Simulation summary

According to r2SCAN+rVV10, initially bare Al(110), after adsorbing 13.3 S per nm² (0.90 nm² cell) (remark: a rebuilt layer, which a real surface needn't reach) has a ⟨Q_Bader⟩ for added S bound to 3 Al, the highest of which is more than 0.6 Å above it of -1.63 e and a ⟨d(S–Al)⟩ for added S with 3-fold Al coordination and at least one bonded Al more than 0.6 Å above it of 2.319 Å.

At the r2SCAN+rVV10 level, initially bare Cu(111), after adsorbing 6.1 S per nm² (0.66 nm² cell) shows an average Bader charge of added S at an fcc hollow site, bonded to 3 Cu of -0.57 e and an average distance between an added S atom in an fcc hollow and its 3 bonded Cu neighbors of 2.195 Å.

According to r2SCAN+rVV10, Si(111)-H surface (one H on each top Si atom) at an adsorbed HCl coverage of 1.7 per nm² (1.15 nm² surface cell) (remark: a rebuilt layer, which a real surface needn't reach) has a mean Bader charge of added Cl bonded to 1 Si of -0.77 e and a mean bonded Cl-Si interatomic distance, added Cl attached to 1 Si of 2.085 Å.

At the r2SCAN+rVV10 level, initially bare W(110), after adsorbing 1.2 H per nm² (0.85 nm² cell) shows a mean Bader charge of added H bonded to 3 W of -0.50 e and a mean bonded H-W interatomic distance, added H attached to 3 W of 1.997 Å.

According to r2SCAN+rVV10, initially bare a-HfO2 with 10.0 HCl adsorbed per nm² (1.20 nm² surface cell) (remark: a rebuilt layer, which a real surface needn't reach; one patch of a glass that a learned potential made) has a mean Bader charge of added H bonded to 1 O of 0.62 e and a mean bonded H-O interatomic distance, added H attached to 1 O of 0.975 Å.

According to r2SCAN+rVV10, initially adsorbate-free monoclinic ZrO2(-111) after uptake of 6.8 HCl per nm² (1.33 nm² surface cell) (remark: a rebuilt layer, which a real surface needn't reach) has a mean Bader charge of added Cl bonded to 1 Zr of -0.67 e and a mean bonded Cl-Zr interatomic distance, added Cl attached to 1 Zr of 2.558 Å.

According to r2SCAN+rVV10, initially bare rutile TiO2(110), after replacing 1.7 O per nm² by 2 Cl each (1.15 nm² cell) (remark: a rebuilt layer, which a real surface needn't reach; sensitive to the slab's thickness) has a mean Bader charge of added Cl bonded to 1 Ti of -0.50 e and a mean bonded Cl-Ti interatomic distance, added Cl attached to 1 Ti of 2.204 Å.

According to r2SCAN+rVV10, HCl-adsorbed α-quartz SiO2(0001) (1.4 molecules/nm², initially bare with Si–O–Si termination) (1.44 nm² surface cell) (remark: a rebuilt layer, which a real surface needn't reach) has a mean Bader charge of added H bonded to 1 O of 0.64 e and a mean bonded H-O interatomic distance, added H attached to 1 O of 0.972 Å.

According to r2SCAN+rVV10, initially bare GaN(10-10), after adsorbing 4.1 HF per nm² (0.99 nm² cell) has a mean Bader charge of added F bonded to 1 Ga of -0.76 e and a mean bonded F-Ga interatomic distance, added F attached to 1 Ga of 1.773 Å.

At the r2SCAN+rVV10 level, α-Al2O3(0001) (initially bare) at a coverage of 10.2 HCl/nm² (1.37 nm² surface cell) (remark: a rebuilt layer, which a real surface needn't reach) shows a mean Bader charge of added H bonded to 1 O of 0.62 e and a mean bonded H-O interatomic distance, added H attached to 1 O of 0.973 Å.

According to r2SCAN+rVV10, initially clean Ge(100)-p(2×2) with buckled dimers after adsorption of 6.3 Br atoms per nm² (1.28 nm² surface cell) has a mean Bader charge of added Br bonded to 1 Ge of -0.42 e and a mean bonded Br-Ge interatomic distance, added Br attached to 1 Ge of 2.302 Å.

According to r2SCAN+rVV10, initially unpassivated InP(110) with hydrogen adsorbed to an areal density of 1.4 atoms/nm² (1.47 nm² surface cell) has a mean Bader charge of added H bonded to 1 P of -0.50 e and a mean bonded H-P interatomic distance, added H attached to 1 P of 1.423 Å.

At the r2SCAN+rVV10 level, β-Si3N4(0001) with 6.0 NH2 and 6.0 NH per nm², after replacing 4.0 NH2 per nm² by Br (1.50 nm² cell) shows a mean Bader charge of added Br bonded to 1 Si of -0.74 e and a mean bonded Br-Si interatomic distance, added Br attached to 1 Si of 2.260 Å.

At the r2SCAN+rVV10 level, reconstructed hydroxylated hexagonal La2O3(0001) (OH-terminated) with 0.8 OH/nm² replaced by Cl (1.20 nm² surface cell) shows a mean Bader charge of added Cl bonded to 3 La of -0.81 e and a mean bonded Cl-La interatomic distance, added Cl attached to 3 La of 3.162 Å.

At the r2SCAN+rVV10 level, initially unpassivated NiAl(110) with oxygen adsorbed to an areal density of 8.7 atoms/nm² (0.92 nm² surface cell) (remark: a rebuilt layer, which a real surface needn't reach; r2SCAN+rVV10's magnetism here may be an artefact) shows a mean Bader charge of added O bonded to 3 Al of -1.76 e and a mean bonded O-Al interatomic distance, added O attached to 3 Al of 1.817 Å.

At the r2SCAN+rVV10 level, bare Ni(111) following hydrogen adsorption, 9.6 × 10¹⁴ cm⁻² H added (0.62 nm² surface cell) (remark: its electronic state is in doubt) shows a mean Bader charge (added H bonded to 3 Ni, in an hcp hollow) of -0.26 e and a mean H-Ni bond length (added H bonded to 3 Ni, in an hcp hollow) of 1.691 Å.